{"formula": "boron phosphide", "sg": "F-43m", "case": "N on P's site at the B core of the 30° Shockley partial, Burgers vector 1/6⟨112⟩, line along ⟨110⟩, glide plane (111), core structure: glide set, with its core atoms paired along the line, one defect per 12.8 Å of line", "xc": "HSE06 on r²SCAN geometries", "remark": "not checked against measurements", "equilibrium charge state q at the dislocation core for E_F = E_VBM + E_g/2 [e]": 0.00, "equilibrium charge state q in the bulk for E_F = E_VBM + E_g/2 [e]": 0.00}
{"formula": "Cl/4H-SiC(11-20) at 1.9 Cl per nm², starting from the bare surface", "case": "removal of one surface atom as SiCl(g), simulation cell with a 1.07 nm² cross-section parallel to the surface", "xc": "r²SCAN+rVV10", "remark": "not checked against measurements; an upper bound", "removal energy at the easiest site found, with any ligands taken from the surface [eV]": 6.04}
{"formula": "the reaction CH3CCHCCH3* → CH3CCHCCH2* + H* on Al-terminated NiAl(100)", "xc": "rev-vdW-DF2", "remark": "not checked against measurements", "surface reaction energy ΔE, each adsorbate in its own cell [eV]": 0.12}
{"formula": "gas-phase oxidative addition Ir(C2H4)(acac) + CH3CH2I → Ir(C2H4)(C2H5)(acac)I", "case": "acac: acetylacetonate", "xc": "ωB97X-D3(BJ)", "distance in the product between the formerly bonded C and I atoms [angstrom]": 3.41, "Mayer bond index for the cleaved C-I bond in the product": 0.04, "length of the newly formed Ir–C bond in the product [angstrom]": 2.06, "BO_Mayer(Ir–C) of the new bond in the product": 0.99, "length of the newly formed Ir–I bond in the product [angstrom]": 2.58, "BO_Mayer(Ir–I) of the new bond in the product": 0.91}
{"formula": "silicon", "case": "Ga_Si-Au_Si, charge +1, spin 1/2, about Cs symmetry, nucleus: Si with 3 Si at 2.34 to 2.36 Å and 1 Au at 2.42 Å, with the most spin", "xc": "PBEsol on HSE06 geometries", "remark": "the isotropic part lacks core polarization", "Si-29 contact hyperfine constant [MHz]": -46.3, "²⁹Si dipolar hyperfine coupling T (A∥ = a_iso + 2T) [MHz]": -20.9}
{"formula": "polar o-phase (Pca21) HfO2 (111) film with 5 layers of metal ions and vacuum on both sides", "case": "polarization along c, fluorine substituted for oxygen 2:1 on both surfaces, 4 O replaced per surface per 45 Å² cell", "xc": "one-shot HSE06 on r²SCAN+rVV10 orbitals and geometries", "remark": "not checked against measurements", "IE shift vs. bare film (from bulk E_v, avg. of both faces) [eV]": 1.43}
{"formula": "Langmuir–Hinshelwood step RhF6* + B* → RhF5* + BF* on the (111) surface of Rh precovered with 23.8 B per nm²", "case": "1.01 nm² of surface per periodic cell", "xc": "rev-vdW-DF2", "remark": "this method missed its lab check on clean surfaces' barriers; the surface itself rearranges; the layer rearranges into a lower form than its reference; an adsorbed state may be short-lived; the layer has a lower arrangement that the search missed; the barrier may be too high, as the path starts above the reactants' lowest state; only an estimate, as no saddle converged; further bonds break past the saddle", "E_act vs. separately adsorbed reactants [eV]": 1.89}
{"formula": "In-Ga-Zn oxide (amorphous, 3:2:1 metal atomic ratio)", "case": "O atom (neighbours Zn at 2.00 Å (which has 3 O), Zn at 2.10 Å (4 O), In at 2.10 Å (4 O), In at 2.35 Å (5 O); 2.47 Å from the defect) at an O vacancy holding two H (charge 0; as two H on metals; the missing O was bonded to 1 In, 1 Ga and 1 Zn; nearest metals Ga at 1.8 Å, Zn at 1.9 Å, In at 2.2 Å, Ga at 3.2 Å and Ga at 3.5 Å)", "xc": "LAK on r²SCAN geometries", "remark": "such values missed their lab check; a learned potential made the glass; the sign means little, as η is near 1", "¹⁷O quadrupolar coupling constant C_Q [MHz]": 1.01, "quadrupolar asymmetry parameter η_Q": 0.83}